First-principles data

## ScIrO4 in P2_1/c, (001) surface plane, 3.5 Å film
HISS results
calculated VBM–CBM gap: 2.64 eV

## CmAs in Fm-3m
OFR2 results
calculated VBM–CBM gap: 0.00 eV

## AuSnAs, film, in (11-20) orientation,, about 8 Å thick (on the ordered crystal's own axes), with Hg for the outermost Au
r²SCAN results
calculated VBM–CBM gap: 0.00 eV

## Fe2Ir in Cmcm, (001) surface plane, 8.0 Å film
HSE results
remark: not the ground state
calculated VBM–CBM gap: 0.00 eV

## HgSnSe in P3m1
rSCAN results
calculated VBM–CBM gap: 0.28 eV

## Au5CuBi4, film, in (110) orientation,, about 12 Å thick
r²SCAN results
calculated VBM–CBM gap: 0.00 eV

## Sr5S4Se in C2/m, (100) surface plane, 6.1 Å film
r²SCAN+D3(BJ)-ATM results
calculated VBM–CBM gap: 0.87 eV

## ZrPdGe in Pnma, (001) surface plane, 3.8 Å film
GGA-PBEsol results
calculated VBM–CBM gap: 0.00 eV

## Ti3Se5Te in P31m
HSE06+D3(BJ) results
calculated VBM–CBM gap: 0.00 eV

## bismuth oxyselenide in C2/c, (100) surface plane, 4.1 Å film
GGA-PBEsol results
calculated VBM–CBM gap: 1.68 eV

## KNaPdS2 in Cmc2_1, (010) surface plane, 16.5 Å film
HISS results
calculated VBM–CBM gap: 1.77 eV

## ZrTaNbN in P4mm
r²SCAN results
calculated VBM–CBM gap: 0.00 eV

## cobalt digermanide in C2/m, (100) surface plane, 10.8 Å film
SOGGA results
calculated VBM–CBM gap: 0.00 eV
measured: bulk CoGe2 (phase not stated): band gap = 0 eV (metallic, no gap)

## Ag3Al in C2/c, (001) surface, 11.7 Å film
HSEsol results
calculated VBM–CBM gap: 0.00 eV

## Sc4BBrCl4 in C2/m, (010) surface plane, 5.3 Å film
HSEsol results
calculated VBM–CBM gap: 0.00 eV

## Mg6AuGa, film, in (100) orientation,, about 7 Å thick ({110} on the underlying tetragonal axes), with Li for the outermost Mg
HSE results
calculated VBM–CBM gap: 0.00 eV